Calculated properties

Formula, Case, Functional, E(ε) − E(0) [meV atom⁻¹], Average in-plane stress (tensile positive) [GPa]
2H-germanium, "(10-10) biaxial strain, ε = +1.2%", Tersoff (force field), 3.438, 2.004